DFT results

## K4HgP2 (No. 166)
PET-OMat-S (machine-learned potential) results
energy of formation: -0.38 eV per atom

## (11-20)-oriented ordered TiSe0.5S0.5 surface (No. 187), 9.8 Å slab
r2SCAN meta-GGA results
surface energy: 1.07 J/m²

## WMoTe4 (P-6m2), neutral Te-on-W antisite, 24-atom cell
r2SCAN+rVV10 results
remark: doubtful
net spin moment of the cell: 0.222 μB
largest spin moment on one atom: 0.185 μB

## (10-10)-oriented wurtzite H4NF surface, 3.8 Å slab
DFT (PBEsol) results
remark: doubtful: it includes the strain energy of another functional's geometry
surface energy: 0.19 J/m²